LaAuZnGe2 (I-4m2, no. 119), recoil-free γ-ray resonance absorption by gold-197
functional: r2SCAN
quadrupolar splitting for Au: -0.97 mm/s
principal EFG component Vzz at the Au site: -9.18 ×10²¹ V/m²
Au quadrupolar asymmetry parameter ηQ: 0.00

Ba3ZnNb2O9 (P-3m1, no. 164), La_Ba defect, 1a site (0, 0, 0), most favorable growth conditions for the defect
functional: r2SCAN with HSE06 band edges
remark: further charges may be stable
ΔHf (EF = E_VBM + Eg/2): -0.76 eV

Ca3MnN3 (Cmcm, no. 63)
functional: r2SCAN
slowest spin-wave velocity vsw: 6.3 km s⁻¹

C12H16N4Na (C2/c, no. 15)
functional: HSE06
calculated direct band gap: 1.08 eV

SrAuGa2Ge (Imm2)
functional: r2SCAN
Au quadrupolar coupling constant CQ (absolute value): 87.7 MHz
frequency of the uppermost Au NQR line: 49.1 MHz

rhombohedral GST124(0001)/hexagonal molybdenum ditelluride (0001) heterostructure
functional: r2SCAN+rVV10 with HSE06 band edges
remark: this method missed its lab check
conduction band step from MoTe2 to GeSb2Te4: -0.33 eV

LuAl3C3 (P63/mmc), holes
functional: HSE06 with spin–orbit coupling
peak thermoelectric power factor per relaxation time at 300 K for a thermopower magnitude of 100 μV/K or more: 4.3 ×10¹⁰ W/(m K² s)
peak thermoelectric power factor per relaxation time at 600 K for a thermopower magnitude of 100 μV/K or more: 12 ×10¹⁰ W/(m K² s)
peak thermoelectric power factor per relaxation time at 900 K for a thermopower magnitude of 100 μV/K or more: 27 ×10¹⁰ W/(m K² s)

NbCrB4 (P6/mmm, no. 191)
functional: r2SCAN
bandwidth of hyperbolic dispersion: 0.00 eV